Computed values

We ran PBEsol on rescaled r²SCAN geometries on (111) cleavage through a layer of substitutional Mg on Al sites in Al [Fm-3m] (3.63 Mg per nm² or 1 per 4 primitive cells of the plane, neutral cell, cut between atomic planes 2.30 Å apart) (remark: not checked against measurements) and found that its energy per unit cross-sectional area to cleave into two relaxed surfaces is 1.779 J/m2.
We ran r²SCAN on rescaled PBEsol geometries on brittle cleavage on a (0001) plane containing an interstitial hydrogen layer in Co [P63/mmc] (19.12 H per nm² or 1 per primitive cell of the plane, neutral cell, cut between atomic planes 1.98 Å apart) (remark: not checked against measurements) and found that its energy per unit cross-sectional area to cleave into two relaxed surfaces is 2.69 J/m2.